{"formula": "AuSnNb2S4", "sg": "P-3m1", "xc": "r²SCAN", "calculated band gap with spin-orbit coupling [eV]": 0.00}